First-principles data

HfTi5N6 (C2/m) was studied in AM05, where its density of electronic states g(E) within roughly 0.4 eV on either side of the Fermi level equals 0.392 states/eV per atom.
Within LDA, GeS₃Sc₂Te (Imm2, orthorhombic) (biaxial ε∥ = +1.2%, (001) plane) is found to have an atomic volume of 22 Å3/atom.
Within PBEsol, a sheet of InSbTe3 (remark: doubtful) is found to have a valence band maximum below the vacuum level of 4.9 eV.
Within HSE06, AgIO₆Sr₂ (Fm3̄m, cubic) (using the Ba₂AgO₆I cell parameters) is found to have a calculated band gap of 1.0 eV.
Al₃B₅N₈ (Amm2, orthorhombic) (under 6 GPa pressure) was studied in PBEsol+D3(BJ), where its atomic volume equals 9 Å3/atom.
Within SevenNet-0 (machine-learned potential), CoNi2 (Fm-3m) is found to have a min. optical phonon freq. at Γ (imag. as negative) of 179.3 1/cm.
Within PBE+U, AgGaMnO₄ (Cmcm, orthorhombic) is found to have a formation enthalpy of -1.5 eV per atom.
Within PBEsol, V2O3 (R-3m) (+1.6% biaxial strain in the (0001) plane) is found to have an a-axis lattice constant of 6.120 Å, a lattice constant c of 8.383 Å, a density ρ of 2.746 g/cc, an average nearest-neighbor distance of 1.783 Å, a shortest V–X distance (X in the first shell) of 1.783 Å and a longest V–X distance (X = first-shell neighbor) of 1.783 Å. When unstrained V2O3 (rhombohedral, R-3c) is measured, the density is 4.843 g/cm³ (298 K).